DFT results

compound	symmetry	functional	result
CaN₄Ti₃	R-3m, rhombohedral	DFT (r2SCAN)	compression modulus 238 GPa
BaBi₂O₄	C2/m, monoclinic	DFT (r2SCAN)	ΔH_f -1.83 eV per atom